First-principles data

CaMnFeSi2 (I-4m2), Ge substituting for Si, 25% Ge / PBEsol+DMFT / highest long-lived on-site d-electron moment in the paramagnetic (PM) phase 2.372 μ_B / largest unscreened (instantaneous) d-shell local moment 2.854 μ_B
Mo3 Se4 Te4 V1 (P3m1, #156), neutral vacancy on the molybdenum sublattice (site 1 of 3), 36-atom cell / PBEsol+DMFT / highest long-lived on-site d-electron moment in the paramagnetic (PM) phase 0.679 μ_B / largest unscreened (instantaneous) d-shell local moment 1.945 μ_B
Ge1 Mo1 Si3 W1 (P4/mmm, #123), neutral vacancy on the silicon sublattice (next to 1 Ge, 4 Mo, 4 Si and 1 W), 48-atom cell / PBEsol+DMFT / highest long-lived on-site d-electron moment in the paramagnetic (PM) phase 0.060 μ_B / largest unscreened (instantaneous) d-shell local moment 1.717 μ_B
silver nickel oxide (AgNiO2), thin film exposing the (100) face, about 10 Å thick (on the ordered crystal's own axes) / PBEsol+DMFT / highest long-lived on-site d-electron moment in the paramagnetic (PM) phase 1.158 μ_B / largest unscreened (instantaneous) d-shell local moment 1.462 μ_B